Calculations on a neutral H interstitial in theta-TaN (P-6m2) (36-atom cell) with PBE yield a largest atomic shift in the host crystal of 0.065 Å.
Calculations on the neutral P self-interstitial (Pᵢ) in TaNb₅AsP₅ (Cm) (36-atom host supercell) with PBEsol yield a largest atomic shift in the host crystal of 1.857 Å.
Calculations on the neutral B interstitial (Bᵢ) in Re₂N (P6₃/mmc) (24-atom host supercell) with PBEsol yield a largest atomic shift in the host crystal of 0.155 Å.
Calculations on the neutral H interstitial (Hᵢ) in WN (P3m1) (36-atom host supercell) with r2SCAN yield a largest atomic shift in the host crystal of 0.065 Å.
Calculations on a neutral He interstitial in Ba2SrP2O8 (R-3m) (26-atom cell) with PBEsol yield a largest atomic shift in the host crystal of 0.533 Å.
With r2SCAN, we obtain for a neutral P-on-N antisite defect (P_N) (next to 1 Al) in InAl₂N₂P (P3m1) (24-atom host supercell) a largest atomic shift in the host crystal of 0.515 Å.
With PBE, we obtain for the neutral Sn self-interstitial (Snᵢ) in TaSi₃C₃Sn (Pmm2) (32-atom host supercell) a largest atomic shift in the host crystal of 2.324 Å.
Calculations on the neutral P self-interstitial (Pᵢ) in Ga₂AlP₂Sb (Imm2) (30-atom simulation cell, -2.25% equibiaxial strain parallel to (001), a {001} plane of the underlying tetragonal lattice) with PBEsol yield a largest atomic shift in the host crystal of 1.024 Å.
With PBEsol, we obtain for the neutral C interstitial (Cᵢ) in Li (Fm-3m) (36-atom host supercell) a largest atomic shift in the host crystal of 0.131 Å.
With r2SCAN+rVV10, we obtain for the neutral Re self-interstitial (Reᵢ) in TaMo₂ReS₈ (Pmm2) (24-atom host supercell) a largest atomic shift in the host crystal of 0.196 Å.
Calculations on the neutral F interstitial (Fᵢ) in Au₂BiSbTe₄ (P1) (32-atom host supercell) with PBE yield a largest atomic shift in the host crystal of 0.573 Å.
Calculations on a neutral O interstitial in Mg3Zn5S4Se4 (Pm) (32-atom cell) with PBEsol yield a largest atomic shift in the host crystal of 0.643 Å.
Calculations on a neutral Al vacancy defect (Vac_Al) (site 1 of 3) in Al₆P₅N (P31m) (36-atom host supercell) with r2SCAN yield a largest atomic shift in the host crystal of 0.367 Å.
Calculations on a neutral O vacancy defect (Vac_O) (next to 1 W) in ordered Mo₀.₅W₀.₅O₃ (P4mm) (32-atom host supercell) with PBEsol yield a largest atomic shift in the host crystal of 0.412 Å.
Calculations on the neutral Zr self-interstitial (Zrᵢ) in ZrSn₃S₈ (R-3m) (24-atom host supercell) with PBE yield a largest atomic shift in the host crystal of 3.576 Å.
With PBEsol, we obtain for the neutral Sb self-interstitial (Sbᵢ) in AlSb (Cmc2₁) (biaxially strained by +0.5% in the (11-20) plane, cell of 32 atoms) a largest atomic shift in the host crystal of 1.611 Å.
With PBEsol, we obtain for the neutral F interstitial (Fᵢ) in Ba₂HfZrO₆ (P4/mmm) (30-atom host supercell) a largest atomic shift in the host crystal of 0.848 Å.
With PBEsol, we obtain for a neutral Al interstitial in hcp Al (P63/mmc) (48-atom cell) a largest atomic shift in the host crystal of 1.377 Å.
With PBEsol, we obtain for the neutral B interstitial (Bᵢ) in CaIrO₃ (Cmcm) (30-atom host supercell) a largest atomic shift in the host crystal of 0.378 Å.
Calculations on the neutral O interstitial (Oᵢ) in InGa₂P₃ (P3m1) (24-atom host supercell) with r2SCAN yield a largest atomic shift in the host crystal of 0.465 Å.
Calculations on the neutral Sb self-interstitial (Sbᵢ) in Bi₂Sb₂STe₅ (Cm) (30-atom host supercell) with rVV10 yield a largest atomic shift in the host crystal of 0.421 Å.
Calculations on a neutral Sn interstitial in TaSnS4 (P2/m) (24-atom cell) with PBE+D3(BJ) yield a largest atomic shift in the host crystal of 0.552 Å.
Calculations on the neutral Li interstitial (Liᵢ) in cristobalite-type BPO₄ (30-atom host supercell) with r2SCAN yield a largest atomic shift in the host crystal of 0.084 Å.
With PBE, we obtain for the neutral La self-interstitial (Laᵢ) in LaYNb₂O₈ (C2) (24-atom host supercell) a largest atomic shift in the host crystal of 0.513 Å.
Calculations on a neutral C interstitial in SnSi7C8 (Pm) (32-atom cell) with PBE yield a largest atomic shift in the host crystal of 0.607 Å.
With PBEsol, we obtain for the neutral W self-interstitial (Wᵢ) in WP (P-6m2) (36-atom host supercell) (remark: doubtful: the result may have an error that comes from the set-up or the analysis) a largest atomic shift in the host crystal of 2.031 Å.
With PBEsol, we obtain for a neutral Cu interstitial in ScInO3 (R3c) (40-atom cell) a largest atomic shift in the host crystal of 0.295 Å.
Calculations on the neutral Li interstitial (Liᵢ) in cubic Mg₂Ge (24-atom host supercell) with PBEsol yield a largest atomic shift in the host crystal of 0.081 Å.
Calculations on a neutral O interstitial in Li2TaNbO6 (R3) (40-atom cell) with PBE yield a largest atomic shift in the host crystal of 0.767 Å.
With rVV10, we obtain for the neutral F interstitial (Fᵢ) in GaGe₂SbTe₅ (P3m1) (36-atom host supercell) a largest atomic shift in the host crystal of 1.024 Å.
With PBEsol, we obtain for the neutral Te self-interstitial (Teᵢ) in GeSb₂Te₄ (R-3m) (28-atom host supercell) a largest atomic shift in the host crystal of 0.961 Å.
With r2SCAN, we obtain for the neutral As self-interstitial (Asᵢ) in In₅P₂AsSb₂ (P1) (30-atom host supercell) a largest atomic shift in the host crystal of 1.198 Å.